First-principles data

third transition state in the aqueous cleavage of the In-O bond of In(OH)2(H2O)-OZn(OH)(H2O)2 (a cluster model of an oxide of In, Ga, Zn or Sn, such as IGZO or ITO) by H2O2 (keeping its O-O bond), 3 further explicit waters, etchant at 1 mol/L, a path on which the metal first binds the new group; at this point: H transfer / B3LYP-D4/C-PCM / In(central)–O(leaving) bond length 2.328 angstrom / unsigned wavenumber of the imaginary mode 546 cm^-1
amorphous Si2N2O (1.7 NH2/nm², 3.4 OH/nm², 3.4 NH/nm²), reaction Hf(NMe2)4 → HfC8H24N4(H)* (in which the surface's O-H bond parts, with what it took from the surface in brackets; Hf(NMe2)4 = tetrakis(dimethylamido)hafnium), 1.18 nm² supercell, gas pressure 10 Pa / transition-state theory on optB88-vdW//r2SCAN+rVV10 (remark: r2SCAN+rVV10 missed its lab check on sticking probabilities; crowded by its periodic images; from a constrained structure, not a true saddle; its edge-sharing tetrahedra may be unusually reactive; one patch of a glass that a learned potential made; the adsorbed molecule has a nearly broken bond; the slab has a lower form; with estimated vibrations) / log10 of the first-order rate constant for reaction of the adsorbed species, in s⁻¹, at 250 °C 11.0
amorphous InGaZnO_x (In/Ga/Zn molar ratio 10/1/1), Ga atom (bonded to 5 O; 3.98 Å from the defect) at an O vacancy (charge 0; the missing O was bonded to 3 In; nearest metals In at 1.3 Å, In at 1.9 Å, In at 2.5 Å, In at 3.6 Å and In at 3.6 Å) / LAK on r2SCAN geometries (remark: such values missed their lab check; a learned potential made the glass; includes a lasting rearrangement of the glass; the sign means little, as η is near 1) / C_Q (e²qQ/h) of ⁷¹Ga -12.9 MHz
the reaction RuCp2* → Ru(cyclo[CCHCHCHCH])(Cp)* + H* on Ru(0001) precovered with 10.1 H per nm², 1.59 nm² cell / harmonic transition-state theory on RPBE//rev-vdW-DF2 (remark: the search may have missed a lower arrangement of the layer; any barrier to entering the layer is left out; may be too fast, as any rise to the separated fragments isn't counted) / log₁₀ of the reaction probability per gas-surface collision at 300 °C, without blocking by the layer -10.5
reaction Ru(OH)* → Ru* + OH* on Ru/Si-terminated CsCl-type RuSi(110) / optB88-vdW//rev-vdW-DF2 (remark: this method puts whole depositions too far uphill) / reaction energy E_rxn, non-interacting separate adsorbates 0.24 eV
Pd3La7 [P63mc], after r2SCAN structural relaxation / HSE06 hybrid DFT / ballistic-limit conductance per cross-sectional area, current crossing the (0001) plane 0.286 ×10¹⁵ S/m² / ballistic-limit conductance per cross-sectional area, current crossing the (10-10) plane 0.196 ×10¹⁵ S/m² / ballistic-limit conductance per cross-sectional area, current crossing the (11-20) plane 0.200 ×10¹⁵ S/m² / ballistic-limit conductance per cross-sectional area, current crossing the (10-11) plane 0.260 ×10¹⁵ S/m²
CF3 adsorbate on a substrate-free MoS2 monolayer, molecular adsorption, coverage 0.72 nm⁻² / r2SCAN+rVV10 / deformation energy of the surface 0.00 eV / energy cost of distorting the adsorbate from its free geometry to its adsorbed geometry 0.00 eV / ΔE_int of the deformed adsorbate and slab -0.25 eV / E_c^nl contribution to E_ads -0.16 eV / zero-point vibrational energy difference upon adsorption 0.01 eV / top harmonic vibrational wavenumber of the adsorbate 1219 cm^-1
clean TiN(100), reaction [C6H4N3]* + Ru(tmm)(CO)3 → [C6H4N3]Ru(tmm)(CO)2* + CO (Ru(tmm)(CO)3 = tricarbonyl(trimethylenemethane)ruthenium) at a full inhibitor layer of benzotriazole (bound by benzotriazole → C6H4N3* + ½ H2; 5.0 per nm²), less one molecule per cell,, 1.78 nm² supercell, gas pressure 10 Pa / transition-state theory on r2SCAN+rVV10 (remark: not checked against measurements; from a constrained structure, not a true saddle; with estimated vibrations) / base-10 logarithm of the Arrhenius A factor for reaction from the adsorbed precursor state in s⁻¹ at 250 °C 11.3 / log10 of the first-order rate constant for reaction of the adsorbed species, in s⁻¹, at 250 °C -37.0
cyclo[CCCH(O)CHCHCH](ads) + O(ads) → cyclo[CCCCH(O)CHCH](ads) + OH(ads) on Mo(321) / rev-vdW-DF2 (remark: this method missed its lab check) / E_act vs. separately adsorbed reactants 1.88 eV
amorphous In-Ga-Zn oxide (In:Ga:Zn = 1:2:1), O atom (bonded to 2 Ga and 1 Zn; 3.30 Å from the defect) at interstitial H (charge +1; as a hydroxyl; nearest metals Ga at 2.3 Å, Zn at 2.4 Å, Ga at 2.5 Å, Zn at 2.7 Å and Ga at 2.9 Å) / r2SCAN meta-GGA (remark: such values missed their lab check; a learned potential made the glass) / nuclear quadrupole coupling constant C_Q of ¹⁷O 5.52 MHz / quadrupolar asymmetry parameter η_Q 0.29
beta-Ga2O3 [C2/m], vacant gallium site (Va_Ga), Ga site, CN = 4 (O), d_avg = 1.84 Å, M = 2 μB (q = -1), 1 μB (q = -2), metastable at q = -1 / HISS (remark: one charge is never the lowest (negative U); such values missed their lab check) / photon energy of vertical emission on electron capture at charge -1, if radiative 1.72 eV / E_opt (vertical), electron photoionization to the conduction band from charge -2 4.68 eV
an adlayer of NH on Si/Ti-terminated C54-TiSi2(131) (axes a < b < c), 1.11 nm² cell / RPBE//rev-vdW-DF2 (remark: not checked against measurements; the surface itself rearranges; at best metastable in rev-vdW-DF2; a forced packing, past saturation) / ΔE_f per adsorbate at 17.2 nm^-2 vs. NH3(g) and H2(g), mean 0.27 eV
InGaZnO4 [P2/m], interstitial H next to interstitial O, with its cations ordered, net spin 1 μB at charge 0 and 0 μB at charge -1 / HSE06 hybrid DFT (remark: one charge is never the lowest (negative U)) / (0/-1) defect level above the top of the valence band 1.36 eV / (0/-1) defect level below the bottom of the conduction band 1.66 eV
Os [P63/mmc], self-supporting film (orientation (0001), thickness 4.97 nm), number of atomic layers: 23, T: 300 K, transport axis: [1-100] / PBEsol + non-self-consistent spin-orbit coupling on rescaled r2SCAN geometries (remark: not checked against measurements) / conductance per unit width in the ballistic limit 72.7 G₀/nm / G_ballistic/A 1.14 ×10¹⁵ S/m² / ballistic G/A as a fraction of the bulk value 1.04 / σ/σ_bulk in the constant relaxation time approximation with τ = τ_bulk 0.971
2H-AlN, defect pair of magnesium replacing aluminum and oxygen replacing nitrogen (Mg_Al–O_N), charge 0, atom: O with 3 Al at 1.89 to 1.91 Å and 1 Mg at 2.08 Å, part of the defect / r2SCAN ΔSCF (remark: such values missed their lab check) / O 1s core-level shift with respect to O_N in the +1 charge state -0.84 eV / initial-state O 1s binding-energy shift with respect to the O_N defect with charge +1 -1.00 eV / final-state relaxation contribution to the O 1s BE shift (reference: O on the N sublattice at charge +1) 0.16 eV
P42/nmc tetragonal ZrO2, La on 12.5% of cation sites, compensating O vacancies on 3.12% of O sites, ε_xx = ε_yy = -2% referred to the polar phase's (111) plane, this phase's own lowest-energy orientation, one SQS realization, Zr28La4O62 / HSE06 on r2SCAN+rVV10 geometries (remark: not checked against measurements; the tetragonal cell is distorted, and is tetragonal only on average) / calculated band-gap energy (counting any defect levels) 5.47 eV